Computed values

Within MACE-MPA-0 (machine-learned potential), tetragonal ScFeBC in P4mm is found to have a V/N of 10.8 Å³/atom.